Crystal & Space group & Method & Calculated band gap [eV] \\
\hline
Cu2MnZrSe4 & Fmm2 & HSE06 & 2.13 \\